Simulation summary

K₂NaGa₃Te₆ (space group C2/m) by OFR2 (remark: doubtful: it includes the strain energy of another functional's geometry) -> energy relative to the composition-weighted average of NaGaTe₂ and KGaTe₂ in their R3̄m forms 5.072 meV atom⁻¹